Task: estimate the r2SCAN+rVV10 result for the reaction W-O + H2O → W-OH + H-O of one molecule with one W-O bond in amorphous WO₃ network (at one 1.83 Å bond picked as typical, with the attacked W bonded to 6 O, and the leaving O to 2 W at an angle of 112° to the bond, at the transition state) (remark: a learned potential made the glass; its cells are open ones, with large voids; the attacked bond doesn't fully break).
Answer: net charge on the attacked W by Bader partitioning 2.99 e, net Bader charge on the departing O -1.20 e, Bader effective charge of the O atom originating from the molecule -1.20 e and Bader charge of the transferred hydrogen 0.66 e